(110)-oriented tetragonal YScN2 surface (I41/amd, No. 141), 13.3 Å film / HSE06 / valence band maximum below the vacuum level: 3.59 eV